DFT results

- CrMnNbO6 in P312: DFT-HSE06 computed E_gap 2.05 eV
- Ga3RbS5 in P21: DFT-HSE06 computed E_gap 2.84 eV